Q: What does HSE06 give for CoNi2Si2 (I4/mmm, no. 139) (same cell size and shape as WNi2Si2)?
A: The magnetization M is 0.3 μB per atom.

Task: estimate the r²SCAN result for Co3Rh3Pt2 (Pmm2, no. 25) (same cell size and shape as Fe3Co3Pt2).
Answer: magnetization M 1.1 μB per atom

Q: What does HSE06 give for Fe6In2SnPb3 (Imm2) (at 3 GPa) (remark: not the ground state)?
A: The magnetization M is 1.4 μB per atom.

Task: estimate the HSE06 result for YFe3B4O12 (R32, no. 155) (P = 16 GPa).
Answer: magnetization M 0.8 μB per atom